## HfGe (hafnium germanide) (Pnma)
PBEsol results
energy of formation: -0.7 eV/atom

## La2MgNiO6 (lanthanum magnesium nickel oxide) (R-3)
r2SCAN results
energy of formation: -2.8 eV/atom

## Nb2FeCo3 (P63/mmc)
r2SCAN results
energy of formation: -0.1 eV/atom

## ThSiS (I4/mmm), treated as non-magnetic
r2SCAN results
energy of formation: -1.5 eV/atom

## grumiplucite (Bi2HgS4)
r²SCAN+rVV10 results
energy of formation: -0.4 eV/atom

## Rb3OF (C2/c)
r2SCAN results
energy of formation: -1.7 eV/atom

## BiAuTe (C2/m)
r²SCAN+rVV10 results
energy of formation: 0.0 eV/atom

## Ca32Ti7NbN32 (calcium titanium niobium nitride) (P1)
r²SCANh results
energy of formation: -1.3 eV/atom

## Sc2Ru3Si4 (scandium ruthenium silicide) (C2/c)
r2SCAN results
energy of formation: -0.9 eV/atom

## NiB12S11O54 (P1)
r²SCAN+rVV10 results
energy of formation: -1.7 eV/atom

## intermetallic BaIn4 (I4/mmm)
r²SCAN+rVV10 results
energy of formation: -0.5 eV/atom

## NiNb4S8 (P63/mmc)
r2SCAN results
energy of formation: -1.2 eV/atom

## Y2PS (R-3m)
r²SCAN+rVV10 results
energy of formation: -2.2 eV/atom

## La6Mg6Pd6H (P-6), no spin
r2SCAN results
energy of formation: -0.6 eV/atom

## Mn3Al10 (P63/mmc)
r2SCAN results
energy of formation: -0.2 eV/atom

## PbCu16B14PoSe32 (I-4)
r2SCAN results
energy of formation: -0.1 eV/atom